At the PBEsol + Landauer transport level, the asymmetric 52.2° grain boundary (5 -11 3)/(-5 -9 7) (Σ31) in fcc Rh (remark: the same calculation in r2SCAN missed its lab check) shows a specific resistance (resistance × area) of 0.407 fΩ m², a ⟨R⟩ for electrons impinging from the (5 -11 3) grain of 49.4 %, a ⟨R⟩ for electrons impinging from the (-5 -9 7) grain of 47.2 % and a Landauer conductance per unit cross-sectional area of 1.188 ×10¹⁵ S/m².
At the PBE0-D3(BJ)//ωB97X-D3(BJ) level, the product-side complex on the gas-phase pathway from MoO2Br2 + Si(NH2)3 to MoO2Br + SiBr(NH2)3 (doublet; second reactant: a molecular model of a K centre, which is a threefold Si with an unpaired electron; surface modeled: silicon nitride) (remark: not checked against measurements) shows an enthalpy change from the free reactants at 298 K of -224.5 kJ/mol.